With r²SCAN, we obtain for monoclinic Ag2Au3Cd3 (space group C2/m) (remark: doubtful: two programs disagree under PBEsol) a formation energy referenced to the Cmmm phases of Au3Ag and Cd3Ag of -129.2 meV atom⁻¹.
Calculations on orthorhombic Ag2AuCd5 (space group Immm) with GGA-PBEsol (remark: doubtful: the cell and its end members may not have kept one structure) yield a formation energy referenced to the Cmmm phases of Au3Ag and Cd3Ag of -64.05 meV atom⁻¹.